- SbO(AsO4) (P212121): r²SCAN hole effective mass along the a axis 2.7 m_e, hole eff. mass (b direction) 38 m_e